First-principles data

optB88-vdW//r2SCAN+rVV10 predicts that (1-ethyl-1,4-cyclohexadiene)(ethylbenzene)ruthenium adsorbed on a full inhibitor layer of pyridine (bound by pyridine → C5H4N* + ½ H2; 4.7 per nm²), less one molecule per cell, on bare Cu(111) slab (cell footprint 1.48 nm²) (remark: not checked against measurements) has an adsorption energy for molecular (undissociated) adsorption, negative if favorable of -1.16 eV.
optB88-vdW//r2SCAN+rVV10 predicts that Hf(NO3)4 adsorbed on a full inhibitor layer of acetic acid (bound by AcOH + OH* → C2H3O2* + H2O; 6.7 per nm²), less one molecule per cell, on amorphous HfO2 film surface with an areal OH density of 6.7/nm² (cell footprint 1.19 nm²) (remark: not checked against measurements; includes a rearrangement of the surface; one patch of a glass that a learned potential made) has an adsorption energy for molecular (undissociated) adsorption, negative if favorable of -1.63 eV.
r2SCAN+rVV10 gives tris(cyclopentadienyl)lanthanum adsorbed on a full inhibitor layer of aniline (bound by aniline → C6H6N* + ½ H2; 4.5 per nm²) on pristine (100) surface of TiN (cell footprint 1.78 nm²) (remark: not checked against measurements; its electronic state is in doubt) an adsorption energy for molecular (undissociated) adsorption, negative if favorable of -0.82 eV.
ωB97M-V//r2SCAN+rVV10 predicts that dicarbonyl(cyclopentadienyl)(ethyl)ruthenium adsorbed on a full inhibitor layer of bis(dimethylamino)dimethylsilane (bound by SiMe2(NMe2)2 + H* → SiC4H12N* + C2H7N; 2.1 per nm²), less one molecule per cell, on amorphous SiO2 film surface with an areal OH density of 4.1/nm² (cell footprint 1.45 nm²) (remark: not checked against measurements; one patch of a glass that a learned potential made; the reference layer relaxed to a lower form; the slab has a lower form) has an adsorption energy for molecular (undissociated) adsorption, negative if favorable of -0.84 eV.
optB88-vdW//r2SCAN+rVV10 gives isopropoxodimethylaluminium adsorbed on a full inhibitor layer of aniline (bound by aniline → C6H6N* + ½ H2; 2.7 per nm²) on bare W(110) slab (cell footprint 1.48 nm²) (remark: not checked against measurements) an adsorption energy for molecular (undissociated) adsorption, negative if favorable of -1.31 eV.
r2SCAN+rVV10 gives HfCl4 adsorbed on a full inhibitor layer of octylphosphonic acid (bound by OctPO3H2 → PC8H18O3* + ½ H2; 5.7 per nm²), less one molecule per cell, on bare Ru(0001) slab (cell footprint 1.57 nm²) (remark: not checked against measurements; the adsorbed precursor has a lower state, perhaps behind a barrier; the reference layer relaxed to a lower form) an adsorption energy for molecular (undissociated) adsorption, negative if favorable of -0.52 eV.
HSE06-D3(BJ)//r2SCAN+rVV10 gives (cyclopentadienyl)tris(dimethylamido)hafnium adsorbed on silicon (100) surface, 2×1 dimer reconstruction, with one chlorine atom on each dimer atom (cell footprint 1.18 nm²) (remark: not checked against measurements; an electron probably moves on adsorption) an adsorption energy for molecular (undissociated) adsorption, negative if favorable of -0.67 eV.
r2SCAN+rVV10 gives MoCl5 adsorbed on a full inhibitor layer of (dimethylamino)dimethyl(octyl)silane (bound by SiMe2(nOct)(NMe2) → SiC12H28N* + ½ H2; 2.6 per nm²), less one molecule per cell, on bare Mo(110) (1.54 nm² cell) (remark: not checked against measurements; the inhibitors move aside, over an unknown barrier) an adsorption energy for molecular (undissociated) adsorption, negative if favorable of -6.89 eV.